Simulation summary

a free-standing (100) film of 6 cation layers cut from antipolar orthorhombic (Pbca) ZrO2, indexed on a 10.1 × 5.3 × 5.1 Å cell, 2×1 cell, bare; r²SCAN+rVV10 (remark: not checked against measurements); d_1,2 (cation layers numbered from the surface, mean of both surfaces): 2.391 Å; d_2,3 (cation layers numbered from the surface, mean of both surfaces): 2.710 Å; d_3,4 (cation layers numbered from the surface, mean of both surfaces): 2.330 Å
T-phase (P42/nmc) HfO2 (112) film with 8 layers of metal ions and vacuum on both sides, indexed in a 3.6 × 3.6 × 5.2 Å basis, double-sided HCl adsorption, 3 per side per 36 Å² cell; r²SCAN+rVV10 (remark: not checked against measurements; it may have no barrier to the lower form; only metastable); d_1,2 (cation layers numbered from the surface, mean of both surfaces): 1.776 Å; d_2,3 (cation layers numbered from the surface, mean of both surfaces): 1.776 Å; d_3,4 (cation layers numbered from the surface, mean of both surfaces): 1.841 Å; d_4,5 (cation layers numbered from the surface, mean of both surfaces): 1.758 Å
slab model of the orthorhombic Pbcn Hf0.5Zr0.5O2 (010) surface (free-standing, 4 cation layers), indices based on a 4.9 × 5.7 × 5.2 Å unit cell, layered Hf/Zr ordering, bare surfaces; r²SCAN+rVV10 (remark: not checked against measurements); cation interlayer distance d_1,2, counted from the higher-vacuum-level face: 2.791 Å; cation interlayer distance d_2,3, counted from the higher-vacuum-level face: 2.824 Å; cation interlayer distance d_3,4, counted from the higher-vacuum-level face: 2.770 Å